{"compound": "Pb2TiSnO6", "space_group": "#25", "system": "under uniaxial strain of +0.5% in the [100] direction", "method": "r2SCAN", "atomic volume [Å³ per atom]": 13.3}